DFT results

Ge3Si6C (No. 8), (010) slab, 3.8 Å film by GGA-PBEsol => E_surf 1.04 J m-2
CsRbFCl (No. 99), (110) slab, 12.6 Å film by GGA-PBE => E_surf 0.08 J m-2
Ta2AsP (Imm2), (100) surface, 10.1 Å film by PET-OMat-S (machine-learned potential) => E_surf 2.31 J m-2
Ga2InN3 (No. 164), (10-10) slab, 8.0 Å film by PET-MAD-S 1.6 (machine-learned potential) => E_surf 2.22 J m-2
GaAlN2 (P3m1), (11-20) surface, 7.9 Å film by PBEsol+D3(BJ) (remark: doubtful: it includes the strain energy of another functional's geometry) => E_surf 2.53 J m-2
titanium monoaluminide (No. 47), (110) slab, 7.1 Å film by AM05 (remark: doubtful: it includes the strain energy of another functional's geometry) => E_surf 1.69 J m-2
InGaMgO4 (No. 160), (11-20) slab, 6.7 Å film by GGA-PBE (remark: doubtful: it includes the strain energy of another functional's geometry) => E_surf 1.14 J m-2
4H-metallic silver (No. 194), (0001) slab, 4.7 Å film by SCC-DFTB (tight binding) => E_surf 1.02 J m-2 [lab value: Ag (Fm-3m): mean surface energy 1.14 J/m² (crystal-vapor)]
L10 NiZn (No. 123), (110) slab, 5.8 Å film by GGA-PBE => E_surf 1.57 J m-2
VTaC2 (No. 166), (11-20) slab, 7.7 Å film by GGA-PBE => E_surf 3.21 J m-2
Ta2VSi6 (No. 21), (001) slab, 13.0 Å film by GGA-PBEsol => E_surf 2.58 J m-2
magnesium monoxide (No. 225), (110) slab, 4.5 Å film by rigid-ion Morse (force field) => E_surf 2.06 J m-2 [lab value: MgO (Fm-3m): surface energy 1.2 J/m² (experimental)]
pyrite-type gold diantimonide, (001) slab, 13.3 Å film by GGA-PBE (remark: doubtful: it includes the strain energy of another functional's geometry) => E_surf 0.32 J m-2
Ni2AuSn (No. 225), (110) slab, 4.3 Å film by PET-OMat-S (machine-learned potential) => E_surf 1.00 J m-2
W (Im-3m), (311) surface, 3.8 Å film by spline MEAM (force field) => E_surf 3.59 J m-2 [lab value: W (Im-3m): mean surface energy 2.9 J/m²]
AlCu (C2/m), (100) surface, 7.6 Å film by GGA-PBEsol => E_surf 1.45 J m-2
TiTaSi4 (Amm2), (010) surface, 7.1 Å film by GGA-PBEsol => E_surf 2.01 J m-2
L10 NiCu (No. 123), (110) slab, 13.8 Å film by LDA => E_surf 2.52 J m-2
B20 manganese silicide (No. 198), (001) slab, 11.2 Å film by MACE-MPA-0 (machine-learned potential) => E_surf 1.97 J m-2
MgCuAl2 (Cmcm), (001) surface, 7.1 Å film by r²SCAN (remark: doubtful: it includes the strain energy of another functional's geometry) => E_surf 1.58 J m-2
cubic strontium difluoride, (111) slab, 10.1 Å film by PBEsol+D3(BJ) (remark: doubtful: it includes the strain energy of another functional's geometry) => E_surf 0.60 J m-2 [lab value: surface energy 0.42 J/m² (single crystal, (111) face, cleavage)]
body-centered cubic elemental tantalum, (001) slab, 21.3 Å film by SevenNet-0 (machine-learned potential) => E_surf 2.67 J m-2 [lab value: Ta (Im-3m): mean surface energy 2.5 J/m² (solid at melting point)]
Cu3Sn (No. 194), (0001) slab, 4.3 Å film by GGA-PBEsol => E_surf 1.12 J m-2
CoNiAl2 (No. 63), (001) slab, 4.1 Å film by MACE-MPA-0 (machine-learned potential) => E_surf 1.87 J m-2